Calculated properties

HSE06-D3//r2SCAN+rVV10 predicts that (CH3)2AlCl adsorbed on the Si(110) surface with each topmost Si bonded to a single H (associative (non-dissociative) adsorption at 0.80 nm⁻²) (remark: not checked against measurements) has an adsorption energy (against half a free [AlMe2Cl]2 molecule) of 0.09 eV.
RPBE-D3//r2SCAN+rVV10 gives AlMe3 adsorbed on chlorinated α-Al2O3(0001), with 5.1 terminal Cl and 5.1 bridging OH per nm² (associative (non-dissociative) adsorption at 0.73 nm⁻²) (remark: not checked against measurements; at best metastable, as a reacted form is lower in r2SCAN+rVV10) an adsorption energy (against half a free Al2Me6 molecule) of 0.00 eV.
RPBE-D3//r2SCAN+rVV10 gives AlMe3 adsorbed on α-quartz SiO2(0001) with 9.7 geminal silanols per nm² (associative (non-dissociative) adsorption at 0.70 nm⁻²) (remark: the same calculation in r2SCAN+rVV10 missed its lab check) an adsorption energy (against half a free Al2Me6 molecule) of -0.30 eV.
rev-vdW-DF2//r2SCAN+rVV10 predicts that the reaction GaCH3(g) → GaCH3* (adsorption of a growth species) on bare GaN(11-20) (periodic surface cell, 1.14 nm²) (remark: not checked against measurements) has an adsorption energy (negative if bound) of -2.04 eV.
ωB97M-V//r2SCAN+rVV10 gives AlMe3 adsorbed on hydroxylated monoclinic HfO2(-111), with 2.3 terminal OH, 2.3 bridging OH and 2.3 H2O per nm² (associative (non-dissociative) adsorption at 0.76 nm⁻²) (remark: not checked against measurements; a bond of the surface opens) an adsorption energy (against half a free Al2Me6 molecule) of -1.15 eV.
HSE06-D3(BJ) on r2SCAN+rVV10 geometries predicts that one CO molecule on free-standing pristine graphene (remark: r2SCAN+rVV10 missed its lab check on the few such cases measured) has an adsorption energy (in its physisorption well, negative if bound) of -0.136 eV.
RPBE on rescaled rev-vdW-DF2 geometries predicts that N(ads) on the Mo (111) facet (N coverage 1.9 atoms/nm², lowest-energy site) (remark: the same calculation in rev-vdW-DF2 missed its lab check on pure metals) has an adsorption energy (N taken from gaseous NH3 minus 3/2 H2, negative if exothermic) of -0.28 eV.
HSE06-D3//r2SCAN+rVV10 predicts that AlCl3 on β-Si3N4(0001) with 6.0 F and 6.0 NH per nm² (associative (non-dissociative) adsorption at 0.67 nm⁻²) (remark: not checked against measurements) has an adsorption energy (against half a free Al2Cl6 molecule) of -0.43 eV.
RPBE-D3//r2SCAN+rVV10 gives Al(CH3)3 on a clean AlN(10-10) slab (associative (non-dissociative) adsorption at 1.08 nm⁻²) (remark: not checked against measurements; at best metastable, as a reacted form is lower in r2SCAN+rVV10) an adsorption energy (against half a free Al2Me6 molecule) of -2.29 eV.
HSE06-D3(BJ) on r2SCAN+rVV10 geometries predicts that one neon atom on suspended defect-free graphene (remark: r2SCAN+rVV10 missed its lab check on the few such cases measured) has an adsorption energy (in its physisorption well, negative if bound) of -0.030 eV.
rev-vdW-DF2 on r2SCAN+rVV10 geometries predicts that an individual NO molecule on an unsupported, one-atom-thick h-BN membrane perforated by removing one six-atom ring, with each of the 6 rim atoms bonded to one hydrogen atom (remark: r2SCAN+rVV10 missed its lab check on the few such cases measured; the molecule can also react with the sheet) has an adsorption energy (in its physisorption well, negative if bound) of -0.128 eV.
BEEF-vdW on rescaled rev-vdW-DF2 geometries predicts that N(ads) on the Ru (10-10) facet (N coverage 1.4 atoms/nm², lowest-energy site) (remark: the same calculation in rev-vdW-DF2 missed its lab check on pure metals) has an adsorption energy (N taken from gaseous NH3 minus 3/2 H2, negative if exothermic) of 0.29 eV.
r2SCAN+rVV10 gives AlMe3 adsorbed on fluorinated MgO(111), with 13.1 bridging F per nm² (associative (non-dissociative) adsorption at 1.09 nm⁻²) (remark: not checked against measurements) an adsorption energy (against half a free Al2Me6 molecule) of 0.10 eV.
RPBE on rescaled rev-vdW-DF2 geometries gives B(ads) on the Cu (111) facet (B coverage 2.0 atoms/nm², lowest-energy site) (remark: the same calculation in rev-vdW-DF2 missed its lab check on pure metals) an adsorption energy (B taken from gaseous BH3 minus 3/2 H2, negative if exothermic) of 1.21 eV.
rev-vdW-DF2//r2SCAN+rVV10 predicts that AlMe3 adsorbed on bare rutile TiO2(110) (associative (non-dissociative) adsorption at 0.87 nm⁻²) (remark: not checked against measurements; partly dissociated, with a bond stretched by over 18%; depends on the slab's thickness; at best metastable, as a reacted form is lower in r2SCAN+rVV10) has an adsorption energy (against half a free Al2Me6 molecule) of -0.82 eV.
BEEF-vdW on rescaled rev-vdW-DF2 geometries predicts that S(ads) on the Ir (111) facet (S coverage 1.7 atoms/nm², lowest-energy site) (remark: the same calculation in rev-vdW-DF2 missed its lab check on pure metals) has an adsorption energy (S taken from gaseous H2S minus H2, negative if exothermic) of -2.12 eV.
HSE06-D3(BJ)//r2SCAN+rVV10 predicts that the reaction As2(g) → As2* (adsorption of a growth species) on GaAs(111)B-2×2 free of foreign adsorbates (periodic surface cell, 1.66 nm²) (remark: not checked against measurements; a bond of the slab itself opens) has an adsorption energy (negative if bound) of -1.58 eV.